First-principles data

GaAs (gallium(III) arsenide) [P4$_2$/mnm, No. 136], under biaxial strain of +3.6% in the (001) plane | HSE06 hybrid DFT | calculated minimum vertical band gap: 0.756 eV | strain energy E$_s$: 25.00 meV per atom | mean in-plane stress (negative in compression): 4.415 GPa; vs measured: unstrained GaAs (F-43m): band gap 1.5 eV (300 K)
MgTe (magnesium telluride) [R3m, No. 160], at p = 0.5 GPa | LC-ωPBE | calculated minimum vertical band gap: 7.917 eV; vs measured: MgTe (zincblende, F-43m) at ambient pressure: band gap 3.4 eV (direct, low temperature)
ordered Si$_{0.5}$Ge$_{0.125}$Sn$_{0.375}$ [Cmm2, No. 35], under biaxial strain of +1.5% in the (001) plane | HSE06 hybrid DFT | strain energy E$_s$: 4.251 meV per atom | mean in-plane stress (negative in compression): 1.767 GPa
LuY$_3$B$_4$ [Cm, No. 8] | r2SCAN+SOC | density of electronic states g(E) within roughly 0.2 eV on either side of the Fermi level: 0.583 states/eV per atom
NiMg$_2$O$_3$ [Immm, No. 71] | MACE-MPA-0 (machine-learned potential) | cell volume per atom: 10 Å3/atom
SrLiSb [P4/nmm, No. 129] | HSE06 hybrid DFT | calculated bandgap: 1.3 eV
Zr6NiInGa [P-6] | DFT-LDA (remark: doubtful: it includes the strain energy of another functional's geometry) | ΔH$_f$: -0.4 eV atom⁻¹
Ga$_2$SiTe [I-42d, No. 122] | PET-OMAD-S (machine-learned potential) | arithmetic mean of the Voigt and Reuss shear moduli: 26.66 GPa | E$_{Hill}$: 68.21 GPa | elastic constant C$_{11}$: 75.48 GPa | elastic constant C$_{12}$: 38.99 GPa | elastic constant C$_{13}$: 39.37 GPa | elastic constant C$_{33}$: 77.14 GPa
Si$_2$SeO$_3$ [C2, No. 5] | DFT-LDA | electron effective mass: 0.65 m0
H$_2$InCl$_5$ [P1, No. 1] | GW (G0W0 from r2SCAN) | calculated bandgap: 6.6 eV
MgRb$_2$I$_3$Cl [Immm, No. 71] | SevenNet-l3i5 (machine-learned potential) | cell volume per atom: 40 Å3/atom
BAl$_2$P$_3$ [Immm, No. 71] | DFT (PBEsol) (remark: doubtful: it relaxed to a cell whose proportions differ from the given one's by over 8%) | density of electronic states g(E) within roughly 0.2 eV on either side of the Fermi level: 0.319 states/eV per atom
CuCs$_3$F$_6$ [P-1, No. 2], at p = 6 GPa | PBEsol+SOC | largest local magnetic moment (spin contribution): 1.075 μB | largest orbital moment magnitude on any atom: 0.092 μB
Mg4ClF7 [Pm] | DFT (PBEsol) | ΔH$_f$: -3.2 eV atom⁻¹
BeMgCd2Te3Se [Cm] | r2SCAN meta-GGA | average distance from Te to its 4 nearest neighbors: 2.726 Å | average distance from Se to its 4 nearest neighbors: 2.578 Å
Sc3Au2Zn [P4/mmm] | DFT-LDA | cell volume per atom: 18 Å3/atom